rev-vdW-DF2 with HSE06 band edges gives Hf on Zn's site in MgZn3Se4 [P-43m] (an ordered alloy, with the pure elements as reservoirs) (remark: not checked against measurements) a ΔHf (EF = E_VBM + Eg/2) of 0.06 eV and a lowest-formation-energy charge state at midgap of 2 e.

rev-vdW-DF2 gives a bilayer of PtSSe (Se-Pt-S from the bottom) on PtSSe (S-Pt-Se from the bottom) sliding from AbC AcB to AbC BaC stacking (stacking sequence read from the bottom up, capital letters denote anions) (remark: not checked against measurements; sensitive to the choice of valence shells) an interlayer BE of 20.35 meV/Å², an activation energy for interlayer sliding of 24.67 meV per unit cell, an activation energy per unit area for layer sliding of 2.165 meV/Å² and a τ_max for interlayer sliding of 528 MPa.

B2GP-PLYP-D3(BJ)//ωB97X-D3(BJ) gives the gas-phase dissociation SbH2(OSiMe3) → SbH2 + OSiMe3 (remark: not checked against measurements) a ΔE_diss(0 K) of 3.50 eV.

r²SCAN gives interstitially incorporated Ag in amorphous Si4O5N2 (charge state +1, averaged over cells) (remark: a learned potential made the glass) a Bader charge on the silver (Ag) atom at the migration transition state of 0.78 e, a total spin magnetic moment at the top of the migration barrier of 0.0 Bohr magnetons, a NN distance of Ag (migration transition state, TS) of 2.39 Å and an elastic strain energy of the glass network at the migration transition state of 0.31 eV.